According to DFT-PBE, the (11-20) surface of 4H-ZnS (space group P63mc) (5.7 Å film) has an ionization potential of 6.2 eV. When ZnS (phase not stated) is measured, the ionisation energy is 7.6 eV.
According to DFT-PBE, a neutral Sb vacancy (site 2 of 4) in Sb4SeTe5 (space group P1) (30-atom cell) has a mean radial shift ⟨Δr⟩ of the defect's first neighbours (negative if inward) of 0.086 angstrom and a largest displacement of a host atom of 0.268 angstrom.